DFT results

Ag3Si2 (#166)
functional: HSE06 hybrid DFT
calculated E_gap: 0.0 eV

HgIn4Sb4Se (R3m)
functional: vdW-DF-C09
calculated E_gap: 0.0 eV

ZnPdRhCd (#216)
functional: PBEsol+DMFT
calculated E_gap: 0.0 eV

tetragonal TiBaO3 (#99), under biaxial strain of -2.4% in the (110) plane
functional: HSE06 hybrid DFT
calculated E_gap: 3.3 eV
measured: unstrained TiBaO3 (perovskite, P4mm): band gap = 3.3 eV (approximate)